First-principles data

monoclinic Cs2Pb2Br3Cl3 [Cm, No. 8] / PBEsol / m_e* 0.64 m₀
monoclinic Sr3CaO8 [P2, No. 3] / PBEsol / m_e* 1.06 m₀
Hg2InAlBr4 [Cm] / PBEsol / B_0 10 GPa
monoclinic CsInSe [C2/m, No. 12] / PBEsol / cell volume per atom 40 Å³/atom
shcherbinaite (V2O5), +4.5% uniaxial strain along [010], other dimensions held / HSE06 (remark: doubtful: it relaxed to a cell whose proportions differ from the given one's by over 8%) / calculated energy band gap 3.7 eV [expt.: unstrained V2O5 (Pmmn): band gap 2.23 eV]
KVBr6 [F-43m] / r²SCAN / formation energy per atom -1.2 eV per atom
tetragonal CdGa2SiAs4 [I-42m, No. 121] / PBE0-1/3 / cell volume per atom 23 Å³/atom
H2InBr5 [P1] / PET-OMat-S+D3(BJ) (machine-learned potential) / cell volume per atom 29 Å³/atom